crystal & symmetry & case & method & remark & result \\
\hline
Sc3Rh7P4 & C2/m & neutral P vacancy (VP) (5-fold site), 28-atom simulation cell & DFT-HSE06 & - & DOS near E_F (about ±0.4 eV) 0.335 states/eV per atom \\
Ag8As & I4/mmm & Pt-on-Ag substitution (PtAg) (next to 11 Ag and 1 As), 1 of 24 replaced & PET-OMat-S (machine-learned potential) & - & energy of substitution -0.17 eV \\
HfNi2ZnAl4 & I4/mmm & - & DFT-HSE06 & - & DOS near E_F (about ±0.4 eV) 0.291 states/eV per atom \\
SrAgBiSe3 & P2_1/m & - & DFT-PBEsol & without LO-TO splitting & highest optical phonon frequency at Γ 161 cm-1 \\
LiTiTe2 & P-3m1 & (10-10) surface, 10.1 Å film & PBEsol+DMFT & - & theoretical band gap 0.00 eV \\
CdIn2O4 & I41/amd & W substituting for Cd, 1 in 4 & DFT-PBEsol & doubtful & energy of substitution 2.40 eV \\
ZrTiCu & P4/nmm & - & DFT-PBEsol & - & B_0 121 GPa \\
calcium zirconium trioxide (010) surface & Cmcm & 20.7-Å-thick slab & DFT-r2SCAN & - & theoretical minimum direct energy gap 2.158 eV \\